Simulation summary

formula & case & method & remark & result \\
\hline
a-InGaZnO (In:Ga:Zn = 2:1:2) & O atom (neighbours Zn at 1.97 Å (which has 4 O), In at 2.13 Å (6 O), Zn at 2.13 Å (4 O), In at 2.15 Å (5 O); 2.89 Å from the defect) at an O vacancy (charge +2; the missing O was bonded to 2 Ga and 1 Zn; nearest metals Zn at 2.1 Å, Ga at 2.3 Å, Ga at 2.8 Å, Zn at 3.1 Å and In at 3.1 Å) & LAK on r2SCAN geometries & such values missed their lab check; a learned potential made the glass & ¹⁷O C_Q 2.76 MHz; η (EFG) 0.50 \\
low-density amorphous structure of InGaZnO$_4$ at 5.53 grams per cubic centimetre & O atom (bonded to 2 In, 1 Ga and 1 Zn at 1.91 to 2.30 Å), defect-free, melt-quenched sample 5 & HSE06 on r2SCAN geometries & such values missed their lab check; a learned potential made the glass & ¹⁷O C_Q 2.68 MHz \\